Calculated properties

Compound & Symmetry & Theory & net spin moment [μ_B/atom] \\
\hline
GaAlS$_{3}$ & Cc, #9 & HSE06 & 0.00 \\
GaTi$_{2}$SiN$_{5}$ & P$\bar{1}$, #2 & r2SCAN & 0.00 \\
ScBi3As4 & Pm & r2SCAN+rVV10 & 0.00 \\
Sc$_{2}$TiPd$_{4}$SbTe$_{3}$ & P$\bar{4}$2m, #111 & r2SCAN & 0.00 \\
AlNbMoO7 & P41 & r2SCAN+rVV10 & 0.00 \\
GaNbWO6 & P21/c & r2SCAN & 0.00 \\
Cu$_{2}$RhO$_{2}$F & C2/m, #12 & r2SCAN & 0.00 \\
CuNiF7 & C2/c & r2SCAN & 0.00 \\